Computed values

Calculations on ordered Mg0.25Cd0.75S (space group R3m, no. 160) (+2.4% uniaxial strain along [0001], other dimensions held) with DFT (PBEsol) yield a conduction-band effective mass of 0.15 m_0.
Calculations on Cr2CuK3O8 (space group P-3m1, no. 164) with DFT (PBEsol) yield a conduction-band effective mass of 2.24 m_0.
With DFT (PBEsol), we obtain for a 2D sheet of Na2H6SnO6 a conduction-band effective mass of 0.58 m_0.
Calculations on ordered Ge0.25Si0.75 (space group R3m, no. 160) with DFT (PBEsol) yield a conduction-band effective mass of 0.27 m_0.